1. hexagonal La2O3 (No. 164), hafnium–vacancy defect pair (Hf_{La}–V_{La}), charge +1, spin 1/2, about C1 symmetry, nucleus: O with 4 La at 2.41 to 2.68 Å, 3.61 Å from the atom with the most spin: r2SCAN on HSE06 geometries (remark: a lower, rearranged state exists) ¹⁷O nuclear quadrupole coupling e²Qq/h -1.52 MHz, N↑ − N↓ in the atom's Voronoi cell 0.026 electrons
2. quartz (SiO2) (No. 154), iridium interstitial, charge 0, spin 1/2, about C1 symmetry, nucleus: O with 2 Si at 1.63 to 2.03 Å and 1 Ir at 1.97 Å, 1.97 Å from the atom with the most spin: DD-PBE0 on HSE06 geometries (remark: the sign means little, as η is near 1) ¹⁷O nuclear quadrupole coupling e²Qq/h 5.40 MHz
3. HfZrO4 (No. 7), gallium–hydrogen defect pair (Ga_{Hf}–H_{i}), polar orthorhombic phase, Hf and Zr in alternate (001) planes, charge -1, spin 1/2, about C1 symmetry, nucleus: O with 1 Ga at 1.87 Å, 1 Hf at 2.08 Å and 1 Zr at 2.13 Å, 1.87 Å from the atom with the most spin: r2SCAN on HSE06 geometries (remark: this charge is never the stable one) ¹⁷O nuclear quadrupole coupling e²Qq/h -3.20 MHz, N↑ − N↓ in the atom's Voronoi cell 0.056 electrons
4. m-HfO2, sulfur–sulfur defect pair (S_{O}–S_{O}), charge +1, spin 1/2, on the O site with 3 Hf at a mean 2.08 Å and the O site with 3 Hf at a mean 2.08 Å, about C1 symmetry, nucleus: O with 4 Hf at 2.17 to 2.24 Å, 2.78 Å from the atom with the most spin: DD-PBE0 on HSE06 geometries (remark: this charge is never the stable one; the sign means little, as η is near 1) ¹⁷O nuclear quadrupole coupling e²Qq/h -0.77 MHz
5. alpha-Al2O3 (R-3c), C on O's site next to Si on Al's site, charge +1, spin 1, about C1 symmetry, nucleus: O with 4 Al at 1.85 to 1.99 Å, 2.66 Å from the atom with the most spin: r2SCAN on HSE06 geometries ¹⁷O nuclear quadrupole coupling e²Qq/h 2.07 MHz, N↑ − N↓ in the atom's Voronoi cell 0.051 electrons
6. ZrSiO4 (I41/amd), P on Si's site next to interstitial H, charge -1, spin 1/2, about C1 symmetry, nucleus: O with 1 Si at 1.61 Å and 2 Zr at 2.19 to 2.23 Å, 2.23 Å from the atom with the most spin: PBEsol on HSE06 geometries (remark: this charge is never the stable one; the sign means little, as η is near 1) ¹⁷O nuclear quadrupole coupling e²Qq/h -2.49 MHz
7. wurtzite ZnO (P63mc), Ag on Zn's site next to In on Zn's site, charge +1, spin 1/2, about C1 symmetry, nucleus: O with 4 Zn at 1.97 to 2.01 Å, 3.06 Å from the atom with the most spin: r2SCAN on HSE06 geometries ¹⁷O nuclear quadrupole coupling e²Qq/h 0.67 MHz, N↑ − N↓ in the atom's Voronoi cell 0.015 electrons
8. β-Ga2O3, substitutional potassium on the gallium site, charge +2, spin 2, on the Ga site with 4 O at a mean 1.84 Å, about C1 symmetry, nucleus: O with 2 Ga at 1.97 to 1.99 Å and 1 K at 2.23 Å, with the most spin: r2SCAN on HSE06 geometries (remark: a lower, rearranged state exists; the ground state is unsure) ¹⁷O nuclear quadrupole coupling e²Qq/h -12.5 MHz, N↑ − N↓ in the atom's Voronoi cell 0.812 electrons
9. alpha-quartz GeO2, nitrogen–hydrogen defect pair (N_{O}–H_{i}), charge +1, spin 1/2, about C1 symmetry, nucleus: O with 2 Ge at 1.73 to 1.75 Å, 2.77 Å from the atom with the most spin: r2SCAN on HSE06 geometries ¹⁷O nuclear quadrupole coupling e²Qq/h -7.15 MHz, N↑ − N↓ in the atom's Voronoi cell 0.031 electrons
10. HfSiO4 (No. 141), aluminum–silicon defect pair (Al_{Si}–Si_{Hf}), charge -2, spin 1/2, about C1 symmetry, nucleus: O with 2 Si at 1.65 to 1.77 Å and 1 Hf at 2.25 Å, 1.77 Å from the atom with the most spin: r2SCAN on HSE06 geometries ¹⁷O nuclear quadrupole coupling e²Qq/h 3.87 MHz, N↑ − N↓ in the atom's Voronoi cell 0.029 electrons
11. monoclinic ZrO2, gallium–hafnium defect pair (Ga_{Zr}–Hf_{Zr}), charge 0, spin 1/2, about C1 symmetry, nucleus: O with 3 Zr at 2.03 to 2.18 Å, 2.93 Å from the atom with the most spin: r2SCAN on HSE06 geometries (remark: a lower, rearranged state exists) ¹⁷O nuclear quadrupole coupling e²Qq/h -1.05 MHz, N↑ − N↓ in the atom's Voronoi cell 0.034 electrons
12. Si2N2O (No. 36), carbon–oxygen defect pair (C_{N}–O_{N}), charge +1, spin 1/2, about C1 symmetry, nucleus: O with 3 Si at 1.76 to 1.80 Å, part of the defect, 2.8 Å from the atom with the most spin: r2SCAN on HSE06 geometries ¹⁷O nuclear quadrupole coupling e²Qq/h 6.20 MHz, N↑ − N↓ in the atom's Voronoi cell -0.001 electrons
13. rutile TiO2, substitutional technetium on the titanium site, charge -2, spin 3/2, about Cs symmetry, nucleus: O with 3 Ti at 1.87 to 2.03 Å, 4.58 Å from the atom with the most spin: DD-PBE0 on HSE06 geometries (remark: this charge is never the stable one; the sign means little, as η is near 1) ¹⁷O nuclear quadrupole coupling e²Qq/h 1.11 MHz
14. rock salt MgO, lithium–vacancy defect pair (Li_{Mg}–V_{Mg}), charge -1, spin 1, about C2v symmetry, nucleus: O with 6 Mg at 2.08 to 2.14 Å, 2.93 Å from the atom with the most spin, mean of 4 alike: r2SCAN on HSE06 geometries ¹⁷O nuclear quadrupole coupling e²Qq/h -0.57 MHz, N↑ − N↓ in the atom's Voronoi cell 0.027 electrons
15. tetragonal SrTiO3 (No. 140), substitutional vanadium on the titanium site, charge 0, spin 1/2, about C1 symmetry, nucleus: O with 1 Ti at 1.89 Å, 1 V at 1.99 Å and 2 Sr at 2.68 to 2.74 Å, 1.99 Å from the atom with the most spin, mean of 2 alike: r2SCAN on HSE06 geometries (remark: some of the distortion may be the host's own) ¹⁷O nuclear quadrupole coupling e²Qq/h -1.71 MHz, N↑ − N↓ in the atom's Voronoi cell 0.014 electrons
16. cubic Y2O3, aluminum–nitrogen defect pair (Al_{Y}–N_{O}), charge 0, spin 1/2, on the Y site with 6 O at a mean 2.28 Å, about C1 symmetry, nucleus: O with 1 Al at 1.85 Å and 3 Y at 2.33 to 2.41 Å, 2.9 Å from the atom with the most spin: r2SCAN on HSE06 geometries ¹⁷O nuclear quadrupole coupling e²Qq/h -1.46 MHz, N↑ − N↓ in the atom's Voronoi cell 0.021 electrons